Formula & Space group & System & Functional & Remark & Result \\
\hline
orthorhombic GaNbHf$_{2}$ & Cmcm, #63 & - & r²SCAN & - & Debye temperature derived from elastic moduli 270.2 K \\
cubic SnSrSe$_{3}$ & Pm$\bar{3}$m, #221 & - & r²SCAN & - & average DOS within approximately ±0.2 eV of the Fermi level 0.479 states/eV per atom \\
monoclinic Hg$_{4}$CdZnS$_{2}$Se$_{4}$ & Cm, #8 & +4.5% biaxial strain in the (100) plane & r²SCAN & - & mean atomic volume 28.1 Å³/atom \\
monoclinic In$_{6}$S$_{7}$ & P2$_{1}$/m, #11 & -0.8% uniaxial strain along [010] & r²SCAN & - & longest In bond length in the first coordination shell 3.089 Å; mean transverse strain ε$_{trans}$ 0.247 % \\
tetragonal IrV$_{7}$ & I4/mmm, #139 & - & GGA-PBEsol & without LO-TO splitting & ω$_{max}$(Γ) 318 cm^-1 \\
C10H10Br4 & P21/c & - & r2SCAN+D3(BJ) & - & computed band gap 3.12 eV \\
orthorhombic Cu$_{5}$Ni & Cmmm, #65 & at 10 GPa & LDA & - & average DOS within approximately ±0.2 eV of the Fermi level 0.360 states/eV per atom \\
tetragonal CoCdO$_{2}$ & P4/nmm, #129 & - & SevenNet-l3i5 (machine-learned potential) & not the ground state & lowest optical phonon frequency at Γ (imaginary shown as negative) 62.46 cm^-1 \\